First-principles data

compound & space group & case & method & ΔEf [eV] \\
\hline
BaZnSiO4 & P6_3 & neutral barium vacancy, 2b position, (x, y, z) = (1/3, 2/3, 0.03), Ba-rich chemical potential & r²SCAN & 10.11 \\
La6WO12 & R-3 & neutral oxygen vacancy, 18f site at (0.04, 0.86, 0.89), O-rich conditions & r²SCAN & 5.97 \\
YAg2In & Fm-3m & neutral Ag vacancy, Ag-rich & r²SCAN & 0.44 \\
AgMg2InSe4 & I-42m & neutral Ag vacancy, Ag-rich & r²SCAN+rVV10 & 1.41 \\